Computed values

[HSE06] GaSe2 (P21/c): calculated bandgap = 1.17 eV
[r²SCAN+rVV10] Bi17As2 (C2/m): ρ = 9.66 g cm⁻³, energy above the lowest-energy combination of other phases = 58 meV/atom, E_coh per atom = 2.55 eV atom⁻¹, density of states at the Fermi level = 0.41 per eV per atom
[r²SCAN+U] VO2 (I4/m, tetragonal): max. atomic moment = 0.80 μ_B, μ_0M_s = 0.32 T, energy gain of the FM state over the most stable alternative spin configuration = 8 meV per magnetic atom
[r²SCAN+rVV10] MgIn2S4 (Imma, orthorhombic): enthalpy of formation = -1.05 eV atom⁻¹
[r2SCAN] Li6C3Cl2 (P21/c, monoclinic): largest eigenvalue of κ_lat (r2SCAN, phonon BTE, T = 300 K) = 2.03 W/(m K)
[r2SCAN] RbNaMgBr2Cl2 (Pmc21, orthorhombic): ρ = 3.17 g cm⁻³, energy above the lowest-energy combination of other phases = 39 meV/atom, E_coh per atom = 3.24 eV atom⁻¹
[r2SCAN] Tl2Ca2O5 (Cmcm, orthorhombic): enthalpy of formation = -1.87 eV atom⁻¹
[r²SCAN+rVV10] InSiPS (Cmc21): B0 = 33 GPa